Crystal, Space group, Method, Largest atom-resolved magnetic moment [μB], Volume magnetization μ0M [T], Energy by which FM order is favored over the best competing order [meV per magnetic atom]
BaSrMn3As4, Imm2, r2SCAN, 3.91, 0.00, -446